{"compound": "KLiO7S2", "space_group": "C2", "method": "r2SCAN", "E_form [eV atom⁻¹]": -1.77}
{"compound": "Li4MgO6Rh", "space_group": "C2", "method": "r2SCAN", "E_form [eV atom⁻¹]": -1.82}